Computed values

## RuAl₂ (I4/mmm), +1% [110] uniaxial strain
GGA-PBEsol results
volume per atom: 13.8 Å^3/atom